First-principles data

r2SCAN meta-GGA gives O8SnZr3 (P2) (temperature: 300) a κL along c at room temperature (r2SCAN-BTE) of 8.06 W m⁻¹ K⁻¹.
r2SCAN meta-GGA predicts that B3O6Sc (Ibam) (temperature: 300) has a κL along c at room temperature (r2SCAN-BTE) of 9.85 W m⁻¹ K⁻¹.